Computed values

orthorhombic Ga3P2As (Imm2); PET-MAD-S 1.6 (machine-learned potential); bulk modulus B0: 72 GPa
wurtzite GaAs; GFN1-xTB (tight binding); bulk modulus B0: 56 GPa; vs observed: GaAs (phase not stated): bulk modulus = 75.5 GPa (298 K, cubic, from single-crystal elastic constants)